{"compound": "reaction Pt(acac)2(g) + 3/4 CH3CH2OH(g) → Pt(s) + 7/4 Hacac(g) + 3/4 CH3CHO(g) + 3/8 C2H4(g) + 1/2 CO(g)", "system": "Hacac: acetylacetone (enol), acac: acetylacetonate", "method": "ωB97M(2) with measured sublimation enthalpies", "remark": "the same calculation in ωB97M-V missed its lab check", "reaction enthalpy at 298 K [eV]": -0.36}
{"compound": "reaction TiCpCl3(g) + 15 AlH(CH3)2(g) → Al3Ti(s) + AlCp(g) + 10 Al(CH3)3(g) + AlCl3(g) + 15/2 H2(g)", "method": "CCSD(T) with measured sublimation enthalpies and rev-vdW-DF2's formation energy of the solid", "reaction enthalpy at 298 K [eV]": -5.98}
{"compound": "the reaction ScBr3(g) + 5/6 Si3H8(g) → ScSi(s) + 3/2 SiBr2(g) + 10/3 H2(g)", "method": "ωB97M(2) with measured sublimation enthalpies and rev-vdW-DF2's formation energy of the solid", "remark": "the same calculation in ωB97M-V missed its lab check", "reaction enthalpy at 298 K [eV]": 1.98}
{"compound": "reaction 1/3 [CuCl]3(g) + 1/2 SiH4(g) → Cu(s) + 1/2 SiCl2(g) + H2(g)", "method": "CCSD(T) with measured sublimation enthalpies", "reaction enthalpy at 298 K [eV]": 0.09}
{"compound": "reaction Rh(hfac)(CO)2(g) + 9/2 H2(g) + 3/2 O2(g) → Rh(s) + CF3CHO(g) + CO2(g) + 3 CO(g) + CH4(g) + H2O(g) + 3 HF(g)", "system": "hfac: hexafluoroacetylacetonate", "method": "ωB97M-V with measured sublimation enthalpies", "remark": "this method missed its lab check", "reaction enthalpy at 298 K [eV]": -8.02}
{"compound": "WOF4(gas) + CH3OH(gas) → W(solid) + CO2(gas) + 4 HF(gas)", "method": "ωB97M(2) with measured sublimation enthalpies", "remark": "the same calculation in ωB97M-V missed its lab check", "reaction enthalpy at 298 K [eV]": 2.40}
{"compound": "the reaction TiBr4(g) + 2 SiH3Cl(g) → TiSi2(s) + 4 HBr(g) + 2 HCl(g)", "method": "ωB97M-V with measured sublimation enthalpies and rev-vdW-DF2's formation energy of the solid", "remark": "this method missed its lab check", "reaction enthalpy at 298 K [eV]": 3.13}
{"compound": "reaction 2 Ni(CH2CHCH2)Cp(g) + 101/14 Al(CH3)3(g) → Ni2Al3(s) + 2 Al(CH3)2Cp(g) + 31/14 AlCp(g) + 11/14 H2(g) + 88/7 CH4(g)", "method": "ωB97M-V with measured sublimation enthalpies and rev-vdW-DF2's formation energy of the solid", "remark": "this method missed its lab check", "reaction enthalpy at 298 K [eV]": -8.51}
{"compound": "the reaction 5 TiCl4(g) + 32 SiHCl3(g) → Ti5Si3(s) + 29 SiCl4(g) + 16 H2(g)", "method": "ωB97M(2) with measured sublimation enthalpies and rev-vdW-DF2's formation energy of the solid", "remark": "the same calculation in ωB97M-V missed its lab check", "reaction enthalpy at 298 K [eV]": -0.77}
{"compound": "gas–solid reaction MoCl5(g) + 3/2 Si3H8(g) → MoSi2(s) + 5/2 SiCl2(g) + 6 H2(g), written per MoCl5 molecule", "method": "CCSD(T) with measured sublimation enthalpies and rev-vdW-DF2's formation energy of the solid", "reaction enthalpy at 298 K [eV]": -3.44}
{"compound": "reaction NiCp2(g) + 1/3 (CH3)2NNH2(g) → Ni(s) + 2 CpH(g) + 2/3 HCN(g)", "method": "ωB97M(2) with measured sublimation enthalpies", "remark": "the same calculation in ωB97M-V missed its lab check", "reaction enthalpy at 298 K [eV]": 0.85}
{"compound": "reaction Ru(EtCp)(dmpd)(g) + 25 H2O(g) → Ru(s) + 11 CO2(g) + 3 CO(g) + 35 H2(g)", "system": "dmpd: 2,4-dimethylpentadienyl", "method": "ωB97M(2) with measured sublimation enthalpies", "remark": "the same calculation in ωB97M-V missed its lab check", "reaction enthalpy at 298 K [eV]": 13.32}
{"compound": "reaction TiI4(g) + 2 SiHCl3(g) + 2 H2(g) → TiSi(s) + SiCl4(g) + 2 HCl(g) + 4 HI(g)", "method": "ωB97M-V with measured sublimation enthalpies and rev-vdW-DF2's formation energy of the solid", "remark": "this method missed its lab check", "reaction enthalpy at 298 K [eV]": 3.01}
{"compound": "reaction Cu(hfac)(vtms)(g) + 2 Al(CH3CH(CH2)CH3)3(g) → CuAl2(s) + vtms(g) + 3/5 CF2CCHCCF(g) + 11/10 CH3CH(CH3)CH3(g) + 49/10 CH3C(CH2)CH3(g) + 2 CO(g) + 21/5 HF(g)", "system": "hfac: hexafluoroacetylacetonate, vtms: vinyltrimethylsilane, SiC5H12", "method": "ωB97M(2) with measured sublimation enthalpies and rev-vdW-DF2's formation energy of the solid", "remark": "the same calculation in ωB97M-V missed its lab check", "reaction enthalpy at 298 K [eV]": 4.92}
{"compound": "reaction 3 Al(CH3)3(g) + 1/2 [ScBr3]2(g) → Al3Sc(s) + 3 C2H6(g) + 3 CH3Br(g)", "method": "CCSD(T) with measured sublimation enthalpies and rev-vdW-DF2's formation energy of the solid", "reaction enthalpy at 298 K [eV]": 2.66}